{"formula": "C7H4IN", "sg": "P21/c", "xc": "r2SCAN+rVV10", "5p orbital population per I atom (occupied states)": 4.9, "mean energy of the filled iodine 5p states measured from the valence band edge [eV]": -1.49}
{"formula": "Ba3BiO6 (barium bismuth oxide)", "sg": "P21/c", "xc": "r2SCAN", "electric field gradient Vzz at Bi [×10²¹ V/m²]": -9.84, "quadrupole asymmetry parameter for bismuth": 0.53, "Bi quadrupolar coupling constant CQ (absolute value) [MHz]": 100, "max. NQR freq. (Bi) [MHz]": 16.3}
{"formula": "Cs2UCl4F2", "sg": "P-1", "xc": "r2SCAN+U shifted to the HSE06 gap", "energy at which direct absorption first reaches 1 per micrometre [eV]": 5.43, "computed onset–gap separation (E_onset − E_gap) [eV]": 1.80, "energy at which direct absorption first reaches 10 per micrometre [eV]": 5.73, "direct absorption coefficient at 589 nm [per μm]": 0.00, "photovoltaic efficiency limit of a 0.5 μm film from direct optical transitions [%]": 0.0}
{"formula": "ZnInGaTe2Se2", "sg": "P1", "xc": "r2SCAN+rVV10 shifted to the HSE06 gap", "computed onset–gap separation (E_onset − E_gap) [eV]": 0.10, "energy at which direct absorption first reaches 10 per micrometre [eV]": 2.74, "direct absorption coefficient at 589 nm [per μm]": 1.7, "photovoltaic efficiency limit of a 0.5 μm film from direct optical transitions [%]": 21.1}
{"formula": "RbBa2NpS5 (rubidium barium neptunium sulfide)", "sg": "Immm", "xc": "r2SCAN+rVV10", "Np-site μ_spin magnitude (incl. SOC) [μ_B]": 2.11}
{"formula": "W3NiIr4 intermetallic", "sg": "I4/mmm", "xc": "r2SCAN", "perceptual lightness L*": 83, "CIELAB a* (+ red, − green)": -1, "b* value": 2, "CIELAB chroma C*": 2}
{"formula": "Cs7Au4At", "sg": "Cm", "xc": "r2SCAN", "electronic density of states N(EF) with SO coupling [per eV per atom]": 0.74}
{"formula": "Ca2CuRh3O8 (calcium copper rhodium oxide)", "sg": "Cm", "xc": "r2SCAN shifted to the HSE06 gap", "long-wavelength refractive index": 3.18, "electronic contribution to the dielectric constant": 10.1, "refractive index at 589 nm": 1.90, "long-wavelength refractive-index anisotropy": 1.065, "birefringence Δn at 589 nm": 0.671, "energy at which direct absorption first reaches 1 per micrometre [eV]": 0.86}
{"formula": "Cu4MnS4 (copper manganese sulfide)", "sg": "I-42m", "xc": "r2SCAN", "S quadrupolar coupling constant CQ (absolute value) [MHz]": 3.77, "max. NQR freq. (S) [MHz]": 1.92}
{"formula": "V3Sn intermetallic", "sg": "Pm-3n", "xc": "r2SCAN+SOC", "μ_orb of V (spins ∥ [1 −1 −1]) [μ_B]": -0.018, "μ_orb of V (spins ∥ [110]) [μ_B]": -0.019}
{"formula": "Ta2Pd3S8 (tantalum palladium sulfide)", "sg": "Pbam", "xc": "r2SCAN", "energy separation ΔE to the next valence band [eV]": 0.00}
{"formula": "perovskite cadmium titanate", "sg": "Pnma", "xc": "r2SCAN", "density of states effective mass for electrons [m0]": 1.9, "Nc at 300 K [cm^-3]": 6.5e+19, "gap to the next-higher conduction band [eV]": 0.00, "hole effective mass [m0]": 3.4, "effective hole mass for density of states calculations [m0]": 4.6, "effective density of states in the valence band at 300 K [cm^-3]": 2.5e+20}
{"formula": "Rb2ZnP2Se6", "sg": "P-1", "xc": "r2SCAN+rVV10", "ΔHf [eV atom⁻¹]": -0.76}
{"formula": "YPd3Ge2 (yttrium palladium germanide)", "sg": "P63/mmc", "xc": "r2SCAN", "N(EF) [per eV per atom]": 0.42}
{"formula": "Mg3Mn2Ga intermetallic", "sg": "Fd-3m", "xc": "r2SCAN", "nearest-neighbour Mn–Ga distance [Å]": 2.60, "nearest-neighbour Mg–Mn distance [Å]": 2.92}
{"formula": "La3Mg2Zn intermetallic", "sg": "P4/mmm", "xc": "r2SCAN", "electric field gradient Vzz at Mg [×10²¹ V/m²]": 0.15, "quadrupole asymmetry parameter for magnesium": 0.00, "Mg quadrupolar coupling constant CQ (absolute value) [MHz]": 0.738, "max. NQR freq. (Mg) [MHz]": 0.221, "electric field gradient Vzz at Zn [×10²¹ V/m²]": -0.15, "quadrupole asymmetry parameter for zinc": 0.00}